Computed values

## ordered Sn0.25Ge0.75S0.5Te0.25Se0.25 (Cm), at 1.5 GPa
HSE06 results
calculated minimum direct band gap: 0.230 eV

## C4HN5 (P2_1/c), at 4 GPa
HSE06+D3(BJ) results
calculated minimum direct band gap: 4.863 eV